Q: What does GGA-PBEsol give for WSi2 (C11b), (103)[010] symmetric tilt GB, Cl on W site (areal solute density 1/1.00 nm⁻²) (remark: not checked against measurements)?
A: The segregation energy at the most stable site, relative to a substitutional site in bulk WSi2 (negative = favorable segregation) is -1.26 eV.

Q: What does r²SCAN+rVV10 on rev-vdW-DF2 geometries give for an ordered monolayer of the carboxylic acid C12H22O2 (R-COOH → RCOO* + H*, R = undec-10-enyl, H* on a surface anion) on pristine (0001) face of the α polymorph of Al2O3 (areal density 3.41 nm⁻², 2-molecule supercell) (remark: not checked against measurements)?
A: The reaction energy per molecule relative to the uncoated surface and gas-phase molecules (negative = favorable) is -3.17 eV.

Q: What does HSE06-D3(BJ)//r²SCAN+rVV10 give for the reaction Zr* + F* + Sn(acac)2(g) → Zr(acac)* + SnF(acac)(g) at a top Zr atom (originally bonded to already come out onto the surface, 6.4 Å from its site, and has 6 F) on ZrO2(-111) (monoclinic, fluorinated surface, 18.0 F/nm²) (rebuilt surface structure, A_cell = 1.33 nm²) (remark: not checked against measurements; includes a rearrangement of the surface; the surface has many rebuilt forms, and lower ones may exist; the surface is metastable, as it has a lower form)?
A: The energy of reaction for ligand uptake is -1.25 eV.

Q: What does PBEsol at r²SCAN's lattice give for C at the O position paired with an interstitial H atom in β-gallia (C2/m) (charge +3, at a 3-fold site of O, C1 but nearly Cs symmetry, local vibrational mode: the 3rd highest of 5, a bend or wag of H across its bond to C)?
A: The harmonic vibrational frequency is 1283 cm^-1.

Task: estimate the LAK ΔSCF on r²SCAN geometries result for an O atom (neighbours In at 2.03 Å (which has 6 O), In at 2.08 Å (6 O), Zn at 2.11 Å (5 O), In at 2.27 Å (6 O)) in a-InGaZnO (In:Ga:Zn = 5:1:3) (defect-free quenched configuration #2) (remark: not checked against measurements; a learned potential made the glass).
Answer: O 1s BE shift vs. mean O BE of the defect-free film 0.05 eV

Q: What does rev-vdW-DF2 give for the reaction C2* → 2 C* on Si-terminated C54-TiSi2(111) (remark: this method missed its lab check)?
A: The transition-state energy relative to the adsorbed reactant is 1.01 eV.

Task: estimate the PBE0-D3(BJ) result for the gas-phase reaction Ir(MeCp)(CO)2 → Ir(CO)2 + MeCp.
Answer: shortest Ir-C separation between the reactant's central atom and its leaving ligand 2.240 angstrom, longest iridium-carbon distance to the departing ligand in the reactant 2.279 angstrom, Wiberg-Mayer bond order to the leaving group (total) 1.05, net Bader charge on the leaving group in the reactant -0.16 e and electronic dissociation energy to frozen fragments 505 kJ/mol

Q: What does CCSD(T)//ωB97X-D3(BJ) give for the gas-phase dissociative ionization e⁻ + ReO3(OMe) → ReO2(OMe) + O⁺ + 2 e⁻ (remark: not checked against measurements; some of this molecule's thresholds have a large triples correction)?
A: The thermodynamic threshold energy at 0 K is 19.33 eV.

Q: What does ωB97M-V/C-PCM//B3LYP-D4 give for F⁻-assisted hydrolysis of the Si–O bond in SiF3-OSiH3 (SiO2 cluster model) in aqueous solution (with 3 extra explicit water molecules and 1 M etchant, via an associative route) (remark: this method missed its lab check)?
A: The overall free-energy barrier ΔG‡ (25 °C, largest climb from the reactants or any earlier minimum) is 66.0 kJ/mol and the log10 of the per-bond transition state theory rate in s⁻¹ at 25 °C in 1 M etchant is 1.2.

Q: What does r²SCAN+rVV10 give for one Ti atom on free-standing single-layer h-BN with an SW (55-77) defect (at the saddle point for penetration through the sheet) (remark: the atom heals the defect)?
A: The energy required to deform the sheet is 0.53 eV.

Q: What does RPBE on rescaled rev-vdW-DF2 geometries give for substitutional Ti on one Si site 1.9 Å below the Si-terminated TaSi2(10-12) surface (remark: the same calculation in rev-vdW-DF2 missed its lab check on pure metals)?
A: The Ti-for-Si substitution energy vs. solid titanium and silicon is 1.02 eV and the segregation energy E_seg with respect to the same type of site at a depth of 4.2 Å (negative if this site is favoured) is 0.07 eV.

Task: estimate the r²SCAN+rVV10 result for the Y-for-Hf substitution at a (011)-plane 90° domain wall with head-to-tail polarization in the Pca2_1 phase of HfO2 (defect on the (0, 0, 0) site of the non-polar parent cell, charge state -1, twinned by (a,c,b) so that b and c interchange, 74 Å² of domain-wall area per defect).
Answer: min. Y bond length (most stable DW site) 2.14 angstrom, Bader charge of Y at its most stable site at the domain wall 2.25 e, shortest bond length of Y in the energetically favoured domain 2.14 angstrom and Bader atomic charge of Y in the domain where it is most stable 2.24 e

Q: What does r²SCAN+rVV10 give for perovskite CaTiO3:La,Sc (2 La_Ca + 2 Sc_Ti per 8 f.u.) (single SQS, zero stress, space group P1) (remark: not checked against measurements)?
A: The average length of the bonds to scandium is 2.060 angstrom, the shortest Sc–ligand distance is 1.993 angstrom, the effective coordination number of Sc is 5.9, the greatest distance of any Sc atom from its ideal site is 0.08 angstrom and the greatest distance of any O atom from its ideal site is 0.62 angstrom.

Task: estimate the r²SCAN + Kubo-Greenwood on PBEsol geometries result for aluminum atoms randomly occupying titanium lattice sites in TiAl (titanium monoaluminide) (P4/mmm) (mean over directions with stationary atoms, defect-to-lattice-site ratio 11.8:100, or 24% of the titanium positions) (remark: not checked against measurements).
Answer: ρ0 108 uOhm cm and residual resistivity per unit defect concentration 9.2 μΩ cm per % of sites

Task: estimate the HSE06 result for Ti on Mo's site beside an adatom of H in free-standing monolayer 2H-MoS2 (remark: the same atoms are lower as another defect; a charge is only barely stable; such values missed their lab check).
Answer: charge-state transition level (0/+) referenced to the VBM 0.00 eV, charge-state transition level (0/+) under the CBM 2.22 eV and charge-state transition energy E(+1/0) on the absolute vacuum scale -6.38 eV

Task: estimate the r²SCAN + one-dimensional multiphonon theory with HSE06 coupling result for Ir at the In position in zinc blende indium(III) phosphide (total spin moment of 1 μB in the +1 charge state and 2 μB in the 0 charge state) (remark: the spin is unsure; from an extrapolated curve; other routes probably dominate; such values missed their lab check badly, and real capture can be far faster).
Answer: electron-capture cross section of the +1 charge state at 300 K, direct multiphonon process 1.4e-22 cm² and direct MPE hole capture cross section at 300 K (initial charge 0) 2.4e-18 cm²